bare TiN(100), reaction Ru(EtCp)2 → C14H17Ru* + H* (by C-H scission, on the surface's metal atoms; Ru(EtCp)2 = bis(ethylcyclopentadienyl)ruthenium) at a full inhibitor layer of octylphosphonic acid (bound by OctPO3H2 → PC8H18O3* + ½ H2; 5.0 per nm²), less one molecule per cell,, 1.78 nm² cell, gas at 10 Pa
functional: transition-state theory on r2SCAN+rVV10
remark: not checked against measurements; a lower path may exist; from a constrained structure, not a true saddle; with estimated vibrations
log10 of the reactive sticking coefficient at 250 °C: -33.6

Si$_{0.5}$Ge$_{0.5}$(100) terminated with OH on the Si atom and H on the Ge atom of every dimer, on alternate sides of the row, reaction MoF6 → MoF6* (in which the surface's Si-Ge bond parts), at a gas pressure of 10 Pa, in a 1.22 nm² simulation cell
functional: transition-state theory on r2SCAN+rVV10
remark: this method missed its lab check on sticking probabilities; a spin crossing wasn't calculated; its electronic state is in doubt; one random arrangement of the alloy; the path was followed in a higher electronic state; with estimated vibrations
log10 of the reactive sticking coefficient at 250 °C: -0.4

pristine Mo(110), reaction C4H9S* + H2 → BuSH + H* at a full inhibitor layer of butanethiol (bound by BuSH → C4H9S* + ½ H2; 5.9 per nm²), at a gas pressure of 10 Pa, in a 1.54 nm² simulation cell
functional: transition-state theory on optB88-vdW//r2SCAN+rVV10
remark: r2SCAN+rVV10 missed its lab check on layers' densities and losses; a higher saddle may lie on the way; an upper limit
log10 of the reactive sticking coefficient at 250 °C: -15.8

Si(100)-(2×1), with one NH2 and one H on each dimer, and every NH2 on the same side of the row, reaction N-H* + MoCl5 → N-MoCl4* + HCl, 1.18 nm² cell, gas at 10 Pa
functional: transition-state theory on rev-vdW-DF2//r2SCAN+rVV10
remark: this method missed its lab check on sticking probabilities; a higher saddle may lie on the way; the saddle covers only part of the step; the saddle may be that of another motion
log10 of the reactive sticking coefficient at 250 °C: 0.0

methylated a-SiO$_2$ (SiOCH model) with 2.8 Si-CH$_3$ and 1.4 OH per nm², reaction [C2H3O2]* + Ru(PhEt)(Et-chd) → [C2H3O2]Ru(PhEt)* + Et-chd (Ru(PhEt)(Et-chd) = (1-ethyl-1,4-cyclohexadiene)(ethylbenzene)ruthenium) at a full inhibitor layer of acetic acid (bound by AcOH + OH* → C2H3O2* + H2O; 0.7 per nm²), at a gas pressure of 10 Pa, in a 1.45 nm² simulation cell
functional: transition-state theory on HSE06-D3(BJ)//r2SCAN+rVV10
remark: not checked against measurements; no saddle was found; one patch of a glass that a learned potential made; the products lie above the transition state; the slab may have a lower form; with estimated vibrations
log10 of the reactive sticking coefficient at 250 °C: -25.5

amorphous MoO3 with 4.1 OH per nm² (a model of molybdenum's native oxide), reaction Ru(tmm)(CO)3 → Ru(tmm)(CO)2* + CO (Ru(tmm)(CO)3 = tricarbonyl(trimethylenemethane)ruthenium) at a full inhibitor layer of acetic acid (bound by AcOH + OH* → C2H3O2* + H2O; 4.1 per nm²), 1.46 nm² cell, gas at 10 Pa
functional: transition-state theory on rev-vdW-DF2//r2SCAN+rVV10
remark: not checked against measurements; from a constrained structure, not a true saddle; one patch of a glass that a learned potential made; the reference layer relaxed to a lower form; with estimated vibrations
log10 of the reactive sticking coefficient at 250 °C: -16.4

pristine Cu(111), reaction Mo(PhEt)2 → C16H19Mo* + H* (by C-H scission; Mo(PhEt)2 = bis(ethylbenzene)molybdenum), at a gas pressure of 10 Pa, in a 1.48 nm² simulation cell
functional: transition-state theory on r2SCAN+rVV10
remark: this method missed its lab check on sticking probabilities; a structure isn't fully relaxed; the path was followed in a higher electronic state; the saddle may be that of another motion; with estimated vibrations
log10 of the reactive sticking coefficient at 250 °C: -4.8

bare C54-phase TiSi$_2$(001), reaction Mo(PhEt)2 → C16H19Mo* + H* (by C-H scission; Mo(PhEt)2 = bis(ethylbenzene)molybdenum), at a gas pressure of 10 Pa, in a 1.57 nm² simulation cell
functional: transition-state theory on rev-vdW-DF2//r2SCAN+rVV10
remark: this method missed its lab check on sticking probabilities; a higher saddle may lie on the way; a structure isn't fully relaxed; crowded by its periodic images; the slab has a lower form
log10 of the reactive sticking coefficient at 250 °C: 0.0

Ru(0001) surface covered by disordered RuO$_2$ with 3.8 OH/nm² (Ru native-oxide model), reaction [C6H6N]* + MoCl5 → Cl* + [C6H6N]MoCl4 at a full inhibitor layer of aniline (bound by aniline + OH* → C6H6N* + H2O; 3.8 per nm²), at a gas pressure of 10 Pa, in a 1.57 nm² simulation cell
functional: transition-state theory on optB88-vdW//r2SCAN+rVV10
remark: not checked against measurements; a structure isn't fully relaxed; from a constrained structure, not a true saddle; its electronic state is in doubt; one patch of a glass that a learned potential made; with estimated vibrations
log10 of the reactive sticking coefficient at 400 °C: -7.1

hydroxylated wurtzite ZnO(0001), with 5.6 bridging OH per nm², reaction [C6H6N]* + Hf(NMe2)4 → NMe2* + [C6H6N]Hf(NMe2)3 (Hf(NMe2)4 = tetrakis(dimethylamido)hafnium) at a full inhibitor layer of aniline (bound by aniline + OH* → C6H6N* + H2O; 4.9 per nm²), less one molecule per cell,, 1.44 nm² cell, gas at 10 Pa
functional: transition-state theory on rev-vdW-DF2//r2SCAN+rVV10
remark: not checked against measurements; a higher saddle may lie on the way; a surface atom is drawn up, over an unknown barrier; no saddle was found; the polar slab has an unscreened field; the products lie above the transition state; with estimated vibrations
log10 of the reactive sticking coefficient at 250 °C: -28.0

amorphous Al$_2$O$_3$ surface bearing 7.2 OH groups per nm², reaction O-H* + Si(nPr)Cl3 → O-Si(nPr)Cl2* + HCl (Si(nPr)Cl3 = trichloro(propyl)silane), at a gas pressure of 10 Pa, in a 1.11 nm² simulation cell
functional: transition-state theory on ωB97M-V//r2SCAN+rVV10
remark: r2SCAN+rVV10 missed its lab check on sticking probabilities; a lower path may exist; an adduct forms first, over the path's highest saddle; one patch of a glass that a learned potential made; other bonds change too; the slab has a lower form
log10 of the reactive sticking coefficient at 250 °C: -1.0

wurtzite CoO(0001) with 5.7 bridging OH per nm² (a model of native cobalt oxide), reaction [C4H9O3P]H* + Hf(NMe2)4 → [C4H9O3P]Hf(NMe2)3* + HNMe2 (Hf(NMe2)4 = tetrakis(dimethylamido)hafnium) at a full inhibitor layer of butylphosphonic acid (bound by BuPO3H2 → PC4H10O3* + H*; 2.8 per nm²), at a gas pressure of 10 Pa, in a 1.40 nm² simulation cell
functional: transition-state theory on r2SCAN+rVV10
remark: not checked against measurements; an upper limit; with estimated vibrations
log10 of the reactive sticking coefficient at 250 °C: 0.0

amorphous HfO$_2$ surface bearing 6.7 OH groups per nm², reaction C6H4N3* + H2O → benzotriazole + OH* at a full inhibitor layer of benzotriazole (bound by benzotriazole + OH* → C6H4N3* + H2O; 4.2 per nm²), at a gas pressure of 10 Pa, in a 1.19 nm² simulation cell
functional: transition-state theory on r2SCAN+rVV10
remark: this method missed its lab check on layers' densities and losses; one patch of a glass that a learned potential made
log10 of the reactive sticking coefficient at 250 °C: -0.5

bare W(110), reaction WOCl4 → WOCl3* + Cl* at a full inhibitor layer of (dimethylamino)trimethylsilane (bound by SiMe3(NMe2) → SiC5H14N* + ½ H2; 2.0 per nm²), less one molecule per cell,, 1.48 nm² cell, gas at 10 Pa
functional: transition-state theory on r2SCAN+rVV10
remark: not checked against measurements; an upper limit; with estimated vibrations
log10 of the reactive sticking coefficient at 400 °C: 0.0

amorphous TiO$_2$ surface bearing 4.1 OH groups per nm², reaction O-H* + Ru(dmpd)2 → O-Ru(dmpd)* + Hdmpd (Ru(dmpd)2 = bis(2,4-dimethylpentadienyl)ruthenium), at a gas pressure of 10 Pa, in a 1.46 nm² simulation cell
functional: transition-state theory on rev-vdW-DF2//r2SCAN+rVV10
remark: this method missed its lab check on sticking probabilities; one patch of a glass that a learned potential made
log10 of the reactive sticking coefficient at 250 °C: -2.8

hydroxylated monoclinic ZrO$_2$ (-111) surface with a bridging OH density of 4.5 nm⁻², reaction MoCl5 → MoCl4* + Cl* at a full inhibitor layer of butanal (bound by butanal + H* → C4H9O*; 3.0 per nm²), less one molecule per cell,, at a gas pressure of 10 Pa, in a 1.33 nm² simulation cell
functional: transition-state theory on HSE06-D3(BJ)//r2SCAN+rVV10
remark: not checked against measurements; an unconfirmed saddle; the true top may be higher; with estimated vibrations
log10 of the reactive sticking coefficient at 400 °C: 0.0